## Al2GaN3 in P3m1, neutral missing N atom (site 4 of 6), simulation box of 48 atoms
PBEsol+D3 results
remark: doubtful
total magnetization of the cell: 0.241 μB
highest spin moment of any atom: 0.043 μB

## 1T-PtSe2 in P-3m1, sheet, 3 layers
PBE+D3(BJ) results
cleaving energy: 0.7 J m-2